We ran DFT-r2SCAN on tin substituting for silicon (Sn_Si) in NSiTi2 [P63/mmc] (1 in every 8 substituted) and found that its lattice constant a is 2.990 Å, its lattice constant c is 12.89 Å, its mean distance from the doped site to its 12 nearest neighbours is 2.870 Å and its change in volume per atom is 2.143 %.
We ran r²SCAN+SOC on AuInLaPd(11-20) surface [R3m] (7.1 Å slab) and found that its work function is 3.17 eV.